HfTiTaPd [P4mm], (110) surface, 11.4 Å film; r2SCAN; density of states within about 0.2 eV of the Fermi level: 1.053 states/eV per atom
Ir5Pt [P4/mmm]; MS-PBEl; density of states within about 0.2 eV of the Fermi level: 0.991 states/eV per atom
MgScZr2, (110) thin film, thickness ~9 Å, Li replacing the outermost Mg atoms; HSE06; density of states within about 0.2 eV of the Fermi level: 1.016 states/eV per atom
BaPt2In [R-3m], (11-20)-oriented surface, 6.9-Å-thick slab; r2SCAN; density of states within about 0.2 eV of the Fermi level: 0.314 states/eV per atom
HfTaNiSi2 [C2/m], (010)-oriented surface, 5.7-Å-thick slab; LDA; density of states within about 0.2 eV of the Fermi level: 0.840 states/eV per atom
Sn2HgBi2 [P4/mbm]; PBEsol; density of states within about 0.2 eV of the Fermi level: 0.481 states/eV per atom
HfRuPdGa [I-4m2], (100) surface, 8.4 Å film; optB88-vdW; density of states within about 0.2 eV of the Fermi level: 0.560 states/eV per atom
MgPtAgGa [F-43m], (110) surface, 6.7 Å film; HSE06 (remark: doubtful); density of states within about 0.2 eV of the Fermi level: 0.288 states/eV per atom
TiNbO4 [Pmma], (100) surface, 3.9 Å film; PBEsol; density of states within about 0.2 eV of the Fermi level: 0.318 states/eV per atom; spin polarisation near the Fermi level: 44.95 %; largest spin moment on one atom: 0.344 μB
CaLa2Ni2 [Cmmm]; PBEsol; density of states within about 0.2 eV of the Fermi level: 0.897 states/eV per atom
Cs2KNiF6 [Fm-3m]; r2SCAN (remark: doubtful: the run may have ended in a false, metastable or unconverged electronic or spin state); density of states within about 0.2 eV of the Fermi level: 0.917 states/eV per atom; spin polarisation near the Fermi level: -77.75 %; largest spin moment on one atom: 2.183 μB
BaYPd2Ga2 [P-3m1], (11-20)-oriented surface, 6.8-Å-thick slab; r2SCAN; density of states within about 0.2 eV of the Fermi level: 0.873 states/eV per atom
Hf2Te3 [R-3], (10-10)-oriented surface, 7.9-Å-thick slab; HSE06; density of states within about 0.2 eV of the Fermi level: 0.276 states/eV per atom
titanium ditelluride [P63mc], 2D form, thickness of 2 layers; HSE12s+SOC; density of states within about 0.2 eV of the Fermi level: 0.307 states/eV per atom
CrCu8 [I4/mmm]; HSEsol; density of states within about 0.2 eV of the Fermi level: 0.224 states/eV per atom; spin polarisation near the Fermi level: -16.57 %; largest spin moment on one atom: 3.799 μB
YPt4Ge, (001) film, about 14 Å thick (on the ordered crystal's own axes); WC; density of states within about 0.2 eV of the Fermi level: 0.407 states/eV per atom